Calculated properties

[PBE0-D3(BJ)//ωB97X-D3(BJ)] gas-phase dissociative ionization e⁻ + SnMe3(O2CH) → SnMe3 + O2CH⁺ (rearranged) + 2 e⁻ (remark: not checked against measurements): reaction threshold energy from thermochemistry at 0 K = 11.72 eV
[r²SCAN ΔSCF on HSE06 geometries] heterostructure of Al2O3 on 4H-SiC with (0001) substrate orientation, O atom (bonded to 1 Si at 1.67 Å and 2 Al at 1.93 to 2.08 Å; 0.8 Å into the amorphous Al2O3 from the interface at the Si face (0001) of 4H-SiC) in a stack (remark: atoms' shifts narrowly missed their lab check; one small model of the interface): O 1s BE shift (reference: mean peak position inside the amorphous Al2O3 film) = -0.54 eV